[r2SCAN+rVV10] N/Al(111) with 4.8 N atoms nm⁻² adsorbed on the originally clean surface, 0.83 nm² slab cell (remark: a rebuilt layer, which a real surface needn't reach; from a provisional projection): initial-state average ICOHP of the back bonds to Al left unbroken, for surface Al that gains 1 added N neighbours = -1.86 eV, average back-bond ICOHP to Al after surface modification (unbroken bonds, surface Al with 1 added N) = -1.59 eV
[r2SCAN+rVV10] α-Al₂O₃(0001) following HF adsorption on the bare surface to θ = 7.3 nm⁻², 1.37 nm² slab cell (remark: a rebuilt layer, which a real surface needn't reach; from a provisional projection): ICOHP_avg,before of retained O–Al back bonds for surface O that ends up bonded to 1 added H = -5.60 eV, mean ICOHP per intact O–Al back bond in the modified surface, surface O carrying 1 added H = -4.41 eV
[r2SCAN+rVV10] AlN(10-10), with one OH on each top Al and one H on each top N, after adsorbing 8.6 HF per nm², 0.93 nm² cell (remark: a rebuilt layer, which a real surface needn't reach; from a provisional projection; the starting surface has a lower form): ICOHP_avg,before of retained N–Al back bonds for surface N that ends up bonded to 1 added H = -5.67 eV, mean ICOHP per intact N–Al back bond in the modified surface, surface N carrying 1 added H = -5.42 eV